DFT results

[B2GP-PLYP-D3(BJ)//ωB97X-D3(BJ)] gas-phase dissociative ionization e⁻ + GaMe(NMe2) → GaMe⁺ + NMe2 + 2 e⁻ (remark: not checked against measurements): thermochemical threshold energy at 0 K = 9.39 eV
[r²SCAN+rVV10] (111) surface of silicon with every outermost atom terminated by a single hydrogen atom, etch step (*Si)SiF3 + HCl(g) → *SiH + SiClF3(g) (HCl breaking the last Si-Si back bond), 1.15 nm² cell: change in the cell's outward dipole (at the transition state, from the surface before the step) = -0.19 e Å, Hirshfeld charge of the reacting Cl atom (at the transition state) = -0.12 e, Hirshfeld charge of the reacting H atom (at the transition state) = -0.01 e, change in the cell's outward dipole (after the step, with any gaseous product gone, from the surface before the step) = 0.27 e Å
[transition-state theory on rev-vdW-DF2//r²SCAN+rVV10] bare molybdenum(110), tricarbonyl(cycloheptatriene)molybdenum adsorbed on a full inhibitor layer of 3-hexyne (bound by hexyne → C6H9* + ½ H2; 3.3 per nm²), 1.54 nm² cell (remark: not checked against measurements; with estimated vibrations): log10 of the rate constant of molecular desorption in s⁻¹ (150 °C) = 12.3
[HSE06 at r²SCAN's lattice] InGaZnO4 [P2/m], interstitial F next to interstitial H, Ga and Zn ordered in rows, charge 0, C1 symmetry, local vibrational mode: the highest of 6, mainly a stretch of O-H: harmonic wavenumber (84-site cell, one k-point) = 3706 cm-1
[DD-PBE0 on HSE06 geometries] bixbyite In2O3 [Ia-3], Mg on In's site next to a vacancy of In, charge -1, spin 1/2, on the In site with 6 O at a mean 2.18 Å and the In site with 6 O at a mean 2.19 Å, about C1 symmetry, nucleus: In with 6 O at 2.09 to 2.49 Å, 3.33 Å from the atom with the most spin: quadrupole coupling eQVzz/h of ¹¹⁵In = 311 MHz, net spin on the atom (in its Voronoi cell) = -0.001 electrons
[LDA] P21/c monoclinic phase of Hf0.5Zr0.5O2 with Al dopants at 6.25% of cation sites and charge-neutralizing O vacancies at 1.56% of sites, clamped to the polar phase's (001) plane at +2% biaxial strain, in its own lowest orientation, one quasi-random Hf15Zr15Al2O63 cell (remark: not checked against measurements): energy relative to the polar Pca21 film = -68.3 meV per formula unit
[CCSD(T)//ωB97X-D3(BJ)] gaseous GeH2(iBu), name: dihydrido(isobutyl)germanium (remark: not checked against measurements): vertical ionization energy = 7.88 eV, adiabatic ionization energy = 6.92 eV, vertical electron affinity = 0.85 eV, adiabatic electron affinity = 1.52 eV, anion vertical detachment energy = 2.07 eV
[rev-vdW-DF2] CH2CC* + O* → CHCC* + OH* step on the (10-15) surface of Ru (remark: a much lower path may exist): C-H distance in the transition state (breaking bond) = 1.38 Å, H-O distance in the transition state (forming bond) = 1.29 Å, magnitude of the transition state's imaginary frequency (rigid slab) = 1528 cm-1, net Bader charge on the adsorbate in the transition state = -1.53 e, zero-point correction to the forward barrier = -0.18 eV
[PBE0-D3(BJ)//ωB97X-D3(BJ)] the gas-phase dissociative ionization e⁻ + MoO2Cl(OH) → MoO2(OH)⁺ + Cl + 2 e⁻ (remark: not checked against measurements): thermochemical threshold energy at 0 K = 13.26 eV
[r²SCAN+rVV10] a 6-atom Ir cluster on TiN(111), with a full layer of NH in the places of the next N, lowest flat-lying form (remark: a lower flat form between the capping groups may have been missed; an idealized termination): shortest Ir-Ir distance within the cluster = 2.32 Å, shortest distance to a surface H atom = 2.07 Å, net Bader charge on the cluster = -0.69 e, net Hirshfeld spin moment on the cluster = 1.8 μB, adhesion energy against the free cluster frozen in this shape (positive if bound) = 2.95 eV
[PBE0-D3(BJ)] the gas-phase reaction GaH2(iPr) → GaH3 + propene: magnitude of the transition state's imaginary frequency = 850 cm-1, C-H distance in the transition state (breaking bond) = 1.669 Å, Ga-C distance in the transition state (breaking bond) = 2.152 Å, Ga-H distance in the transition state (forming bond) = 1.665 Å
[HSE06 (relaxed in HSE06)] substitutional nitrogen impurity (N_O) in amorphous Ga2O3, at an O site originally bonded to Ga at 1.81 Å, Ga at 1.89 Å, Ga at 1.90 Å (remark: a learned potential made the glass; not checked against measurements, and a related check on crystals missed; one site in one model): transition level below conduction band (+1/0) = 1.36 eV, transition level below conduction band (0/-1) = 1.41 eV, transition level above valence band (+1/-1) = 2.31 eV, transition level above valence band (+1/0) = 2.33 eV, transition level above valence band (0/-1) = 2.29 eV